When In3PtSn8 in Pm-3m is calculated with MS1 (remark: doubtful), the N(E) within ~0.4 eV of E_F is 0.369 states/eV per atom.